DFT results

At the HSE06 on r²SCAN geometries level, an O atom (bonded to 2 In and 2 Zn; 3.27 Å from the defect) at interstitial H (charge +1; as a hydroxyl; nearest metals Zn at 2.3 Å, Zn at 2.4 Å, Zn at 2.8 Å, In at 2.9 Å and Zn at 2.9 Å) in amorphous mixed oxide of indium, gallium and zinc in the atomic proportions 4:2:3 (remark: such values missed their lab check; a learned potential made the glass) shows a ¹⁷O quadrupole coupling C_Q (eQV_zz/h) of 2.10 MHz.

According to PBE0-D3(BJ) on r²SCAN+rVV10 geometries, one Ar atom in amorphous SiBCN containing 8 atomic percent hydrogen (modeled as Si28B24N54C8H10) (one cell's bottleneck, ring composition 5 Si, 4 B, 1 C, 8 N, center 1.71 Å from the nearest unperturbed host atom, shortest guest–host distance 1.91 Å (Ar–H)) (remark: not checked against measurements; the glass is a bond-switching model) has an activation energy for permeation, from the gas phase to the top of the easiest path through the glass of 0.66 eV and an activation energy for diffusion, from the most stable site to the top of the easiest path through the glass of 0.93 eV.

At the DFT (r2SCAN) level, a zinc dopant on a carbon site (Zn_C) in 4H-SiC (substitutional site 2b, coordination number 4 with Si ligands, mean bond length at the site 1.88 Å) (remark: the spin is unsure) shows an unpaired-electron count n_unp at a net charge of +4 of 0.0, an unpaired-electron count n_unp at a net charge of +3 of 1, an unpaired-electron count n_unp at a net charge of -1 of 1, an unpaired-electron count n_unp at a net charge of -2 of 0.0, a local magnetic moment on the Zn atom in charge state +3, within its PAW sphere of 0.17 μ_B and a local magnetic moment on the Zn atom in charge state -1, within its PAW sphere of 0.20 μ_B.

At the RPBE//r²SCAN+rVV10 level, the etch step (*O)SiF3 + H(g) → *OH + SiF3(g) (H• breaking the last Si-O back bond, from the O side; once the site has reacted with 2 HF) on α-cristobalite SiO2(101) surface with a coverage of 4.9 F/nm² (supercell cross-section 1.63 nm²) (remark: not checked against measurements; a better way to the gas may need less) shows a desorption energy of the gas-phase product of -0.09 eV.